DFT results

Off-center N_W in W$_5$Si$_3$ (#140) (W site, Wyckoff 4b) was studied in RPBE + defect scattering theory (remark: not checked against measurements; spin-orbit coupling would change it), where its Tr(Δρ$_0$)/(3c) (c → 0) equals 58.7 μΩ cm per at.%.